DFT results

AsTeSe2 [P1] by r2SCAN+rVV10 => shortest contact between layers 3.47 Å
orthorhombic lanthanum rhodate, (100) face, 2 O termination above La, from the bulk band edges by HSE06 hybrid DFT => electron affinity 3.14 eV
MgGeN2 (magnesium germanium nitride) [I-42d], point defect Va_N, Δμ from equilibrium with the host's decomposition products by r2SCAN with HSE06 band edges => formation energy with Fermi level in mid gap 1.67 eV
AgGaGeSe4 [I-4], (110) surface, ending in AgGaSe2 over Se, from the bulk band edges by r2SCAN+rVV10 => electron affinity 4.85 eV
Ba2BiSbO6 [C2/m], (001) surface, ending in half a plane of Bi over O by r2SCAN meta-GGA => surface energy 0.78 J/m2
MoY6O12 [R-3], point defect Nb_Mo by HSE06 hybrid DFT => transition level above valence band (+1/-1) 0.87 eV, transition level below conduction band (+1/-1) 2.98 eV
Rh3CaB2 [P6/mmm], (10-10) face, half a layer of CaRh termination above B by r2SCAN meta-GGA => tensile surface stress averaged over directions 2.2 N/m
SnTe3O8 [Ia-3], point defect C_O, 16c lattice site at (0.17, 0.17, 0.17) in reduced coordinates by r2SCAN with HSE06 band edges (remark: further charges may be stable) => zero phonon line (hole capture at charge -2) 2.66 eV, relaxation energy (hole capture at charge -2) 1.14 eV, mean phonon energy (hole capture at charge -2) 47 meV, lower bound on the Huang Rhys factor (hole capture at charge -2) 24.4, classical barrier to nonradiative capture (hole capture at charge -2) 0.51 eV, emission peak if radiative (hole capture at charge -2) 1.53 eV
Mg3HgSe4 [P-43m], (100) surface, ending in Hg (out of MgHg) over 2 Se, from the bulk band edges by r2SCAN+rVV10 => ionization energy 6.27 eV
CdAg2SiTe4 [I-42m], neutral point defect Va_Si, at the Si-rich extreme by r2SCAN+rVV10 => formation energy 2.38 eV
Dy2OS2 [P21/c], point defect Dy_i by HSE06 hybrid DFT (remark: further charges may be stable; 4f levels left out) => transition level above valence band (+3/+2) 2.16 eV, transition level below conduction band (+3/+2) 1.38 eV, transition level above valence band (+2/0) 2.48 eV, transition level below conduction band (+2/0) 1.07 eV
GaTaO4 [C2/m], (111) surface, ending in O over TaO and Ga by r2SCAN meta-GGA => tensile surface stress averaged over directions 0.5 N/m